Compound  Symmetry  Case  Theory  Remark  Result
HfNiGe$_{2}$  Pmc2$_{1}$, No. 26  -  r2SCAN meta-GGA  -  near-Fermi-level density of states (DOS, window half-width ≈ 0.2 eV) 0.517 states/eV per atom
RhCu$_{2}$Al$_{3}$  Fmm2, No. 42  at a pressure of 5 GPa  DFT (PBE)  -  near-Fermi-level density of states (DOS, window half-width ≈ 0.2 eV) 0.360 states/eV per atom
niobium disilicide  P6/mmm, No. 191  -  PBE+rVV10L  -  near-Fermi-level density of states (DOS, window half-width ≈ 0.2 eV) 0.513 states/eV per atom; relative energy vs. the P6422 polymorph 485.3 meV atom⁻¹
HfTaNbSi$_{3}$  I4mm, No. 107  -  DFT (PBEsol)  -  near-Fermi-level density of states (DOS, window half-width ≈ 0.2 eV) 0.608 states/eV per atom; isotropically averaged Drude plasma energy 4.897 eV; free-carrier plasma energy in the ab plane 4.771 eV; intraband plasma energy for polarisation parallel to the c axis 5.140 eV; direction-averaged resistivity scaling figure of merit (ρ$_{0λ}$) 10.51 10⁻¹⁶ Ω m²; ρλ perpendicular to the c-axis 10.72 10⁻¹⁶ Ω m²
FeCoPt  P3m1, No. 156  same cell size and shape as FeCoNi  DFT (PBE)  -  near-Fermi-level density of states (DOS, window half-width ≈ 0.2 eV) 1.254 states/eV per atom; Fermi-surface average of v$_{F}$ 3.164 10⁵ m/s; degree of spin polarisation around E$_{F}$ 21.34 %; max. atomic spin moment m$_{s}$ 1.974 Bohr magnetons
CrTaN$_{2}$  P4/mmm, No. 123  same cell size and shape as TiTaN$_{2}$  DFT (PBE)  -  near-Fermi-level density of states (DOS, window half-width ≈ 0.2 eV) 0.473 states/eV per atom; Fermi-surface average of v$_{F}$ 5.859 10⁵ m/s; degree of spin polarisation around E$_{F}$ 15.74 %; max. atomic spin moment m$_{s}$ 2.368 Bohr magnetons
Hf$_{2}$P  P$\bar{6}$2m, No. 189  same cell size and shape as Ti$_{2}$P  AM05  -  near-Fermi-level density of states (DOS, window half-width ≈ 0.2 eV) 0.478 states/eV per atom
Zr$_{2}$PtNi  P4/mmm, No. 123  -  DFT (PBE)  -  near-Fermi-level density of states (DOS, window half-width ≈ 0.2 eV) 1.109 states/eV per atom; Fermi-surface average of v$_{F}$ 3.998 10⁵ m/s
MnNi$_{2}$Zn  Pmmm, No. 47  -  DFT-LDA  -  near-Fermi-level density of states (DOS, window half-width ≈ 0.2 eV) 0.472 states/eV per atom; Fermi-surface average of v$_{F}$ 4.189 10⁵ m/s; degree of spin polarisation around E$_{F}$ 3.67 %; max. atomic spin moment m$_{s}$ 3.226 Bohr magnetons
HfTi$_{3}$Si$_{4}$  Pm, No. 6  -  DFT (PBEsol)  -  near-Fermi-level density of states (DOS, window half-width ≈ 0.2 eV) 0.306 states/eV per atom
IrNiGeSi  Pmn21  -  r2SCAN meta-GGA  -  near-Fermi-level density of states (DOS, window half-width ≈ 0.2 eV) 0.159 states/eV per atom
Ni$_{3}$Au$_{3}$Sn$_{2}$  R$\bar{3}$m, No. 166  (11$\bar{2}$0) plane strained biaxially by -1.5%  r2SCAN meta-GGA  -  near-Fermi-level density of states (DOS, window half-width ≈ 0.2 eV) 0.424 states/eV per atom; strain energy per atom 1.850 meV atom⁻¹; average in-plane stress (tensile positive) -1.445 GPa
Nb2W3C2N3  P-6m2  -  DFT (PBE)  -  near-Fermi-level density of states (DOS, window half-width ≈ 0.2 eV) 0.270 states/eV per atom
Ni$_{2}$GeSi  Pmn2$_{1}$, No. 31  under uniaxial strain of +1.2% in the [001] direction  DFT (PBEsol)  -  near-Fermi-level density of states (DOS, window half-width ≈ 0.2 eV) 0.293 states/eV per atom
ScZn$_{3}$C$_{2}$  P6/mmm, No. 191  -  revPBE  doubtful  near-Fermi-level density of states (DOS, window half-width ≈ 0.2 eV) 0.426 states/eV per atom
IrCu2Al  P4/mmm  -  DFT-LDA  -  near-Fermi-level density of states (DOS, window half-width ≈ 0.2 eV) 0.554 states/eV per atom; Fermi-surface average of v$_{F}$ 4.216 10⁵ m/s
TaTiC$_{2}$  P4/mmm, No. 123  uniaxial strain ∥ [100]: +2.4%, transverse dimensions constant  DFT (PBEsol)  -  near-Fermi-level density of states (DOS, window half-width ≈ 0.2 eV) 0.303 states/eV per atom; Fermi-surface average of v$_{F}$ 6.874 10⁵ m/s; strain energy per atom 10.18 meV atom⁻¹; applied uniaxial stress (σ > 0 for tension) 13.06 GPa
NiCuAl  I4mm  +1% biaxial strain in the (100) plane  DFT (PBEsol)  -  near-Fermi-level density of states (DOS, window half-width ≈ 0.2 eV) 0.449 states/eV per atom; Fermi-surface average of v$_{F}$ 6.391 10⁵ m/s; strain energy per atom -0.041 meV atom⁻¹
WMo2  P-3m1  -1.2% uniaxial strain along [0001]  DFT (PBEsol)  -  near-Fermi-level density of states (DOS, window half-width ≈ 0.2 eV) 0.557 states/eV per atom; Fermi-surface average of v$_{F}$ 7.589 10⁵ m/s; strain energy per atom 2.163 meV atom⁻¹; applied uniaxial stress (σ > 0 for tension) -3.840 GPa
stannous sulfide  P$\bar{6}$m2, No. 187  -  DFT (PBEsol)  -  near-Fermi-level density of states (DOS, window half-width ≈ 0.2 eV) 0.258 states/eV per atom; Fermi-surface average of v$_{F}$ 7.168 10⁵ m/s
ZrAl  P4/mmm  -  r2SCAN meta-GGA  -  near-Fermi-level density of states (DOS, window half-width ≈ 0.2 eV) 0.682 states/eV per atom; Fermi-surface average of v$_{F}$ 5.270 10⁵ m/s; Voigt–Reuss–Hill shear modulus 60.82 GPa; Hill-averaged Young's modulus 153.9 GPa; C$_{11}$ 171.3 GPa; C$_{12}$ 80.26 GPa
CaZn$_{2}$  Imma, No. 74  at a pressure of 1 GPa  DFT-LDA  -  near-Fermi-level density of states (DOS, window half-width ≈ 0.2 eV) 0.491 states/eV per atom
Zr$_{2}$Ti$_{2}$NbN$_{5}$  Immm, No. 71  +3% biaxial strain in (100), no Poisson relaxation  vdW-DF-cx  -  near-Fermi-level density of states (DOS, window half-width ≈ 0.2 eV) 0.414 states/eV per atom; strain energy per atom 37.46 meV atom⁻¹; average in-plane stress (tensile positive) 17.38 GPa
YRu$_{3}$Si$_{2}$  P6/mmm, No. 191  -1.5% biaxial strain in (11$\bar{2}$0), no Poisson relaxation  DFT (PBEsol)  -  near-Fermi-level density of states (DOS, window half-width ≈ 0.2 eV) 0.864 states/eV per atom; strain energy per atom 10.99 meV atom⁻¹; average in-plane stress (tensile positive) -7.682 GPa